DFT results

compound & symmetry & functional & remark & result & experimental value \\
\hline
Ga4Zn4BaCs2Sb8O32 & P-4 & r²SCAN & - & volume per atom 12.9 A^3/atom & - \\
Al6Sc4CaO16 & C2/m & r²SCAN & - & r2SCAN high-frequency relative permittivity 3.33 & - \\
HfCs2I4Br2 & P42/mnm & HSE06 & - & calculated min. direct gap 3.34 eV; calculated SOC-corrected band gap 3.04 eV & - \\
CoTc2V2Ti & Pmma & r²SCAN & the magnetic order is undecided & magnetic moment 0.00 μB per atom & - \\
AgLu2LiO4 & P-3m1 & HSE06 & - & calculated min. direct gap 4.65 eV & - \\
Sc2S3 & Fddd & r2SCAN+rVV10 & - & density 2.94 g cm⁻³; energy relative to the most stable decomposition products -112 meV per atom; crystal binding energy relative to isolated atoms 5.75 eV atom⁻¹ & density 2.89 g/cm³ (pycnometer), cohesive energy 5.71 eV per atom (heats of formation) \\
SnCd6Se8 & F-43m & r2SCAN+rVV10 & - & density 5.58 g cm⁻³; energy relative to the most stable decomposition products 67 meV per atom; crystal binding energy relative to isolated atoms 2.81 eV atom⁻¹ & - \\
Zr5Bi2O13 & P21/c & r²SCAN & - & energy relative to the most stable decomposition products 33 meV per atom & - \\